Calculated properties

Mg$_{3}$Y$_{4}$Bi in R$\bar{3}$m, #166; HSE12s; electronic density of states near the Fermi level (within about 0.2 eV) 0.631 states/eV per atom
AuSn$_{3}$Te$_{4}$ in R3m, #160, neutral Te on the Au site, vs. pure elements, 32 atoms/cell; LDA (remark: doubtful: it includes the strain energy of another functional's geometry); energy of formation -0.1 eV
Se2O in C2; rev-vdW-DF2 (remark: doubtful); cell volume per atom 19 Å^3/atom
delafossite cuprous aluminate in R$\bar{3}$m, #166, Hg incorporated on the Al sublattice, 1 out of 7; r2SCAN; computed largest E$_{g}$ near the Fermi energy 1.765 eV; computed E$_{gap}$ (HOMO-LUMO) 0.000 eV
MgYNi$_{2}$Si$_{2}$(10$\bar{1}$0) surface in P$\bar{3}$m1, #164, 10.5 Å thick film; PBEsol; E$_{surf}$ 2.2 J/m²
As$_{3}$Se$_{2}$ in R$\bar{3}$m, #166, Pb incorporated on the As sublattice (3-fold site), 1 out of 21; rVV10; substitution energy -0.6 eV
Pd2Te3 in R-3m; LDA; electronic density of states near the Fermi level (within about 0.4 eV) 0.564 states/eV per atom
Ti$_{5}$Ge(100) surface in Cmmm, #65, 3.9 Å thick film; HISS; electron work function 3.8 eV